Computed values

crystal	case	method	remark	core-level Ru 3d5/2 binding energy (from the Fermi level, calibrated to one measured line) [eV]	core-level Ru 3d5/2 binding-energy shift (relative to the substrate's own line) [eV]
Ru(0001) surface with a 1/4 ML p(2×2) oxygen adlayer in hcp hollow sites	surface Ru atom (bonded to 9 Ru, and to Cl of the adsorbate; 1.2 Å below the adsorbate-free surface's top heavy atom) beside intact adsorbed AlCl3, coverage = 0.99/nm2	RPBE ΔSCF on r2SCAN+rVV10 geometries	its lab check passed, but had no case like this	279.69	-0.31